Calculated properties

PBEsol gives the band of the O-H stretch of weakly hydrogen-bonded OH bonded to Hf (one mode per cell) at the reacting site before the step O-Hf(C5H5)(OH)2* + H2O → O-Hf(OH)3* + CpH (earlier: HfCp(NMe2)3 binds at O-H and loses NMe2 as HNMe2, then H2O replaces the grafted group's NMe2 with OH, releasing HNMe2 (twice)) on α-cristobalite SiO2(101) with 4.9 single silanols per nm² (1.6 nm² cell) an average length of the stretching bonds of 0.984 Å.

r2SCAN+rVV10 gives the band of the antisymmetric Hf-O stretch of O bonded to three Hf (the 2nd highest in wavenumber of 3 such; one mode per cell) at the reacting site before the step O-H* + (O)2HfCl2* → (O)3HfCl* + HCl (earlier: HfCl4 binds at O-H and loses Cl as HCl, then the grafted group loses Cl as HCl to another O-H; one surface proton had also moved) on hydroxyl-covered monoclinic HfO$_{2}$(001) with 7.6 bridged OH groups per nm² (slab model with a cell area of 1.1 nm²) an average length of the stretching bonds of 2.036 Å, a Cartesian harmonic force constant k coupling the two atoms along their bond of 11.3 eV/Å² and a fraction of the band's vibrational character from the assigned motion of 58 %.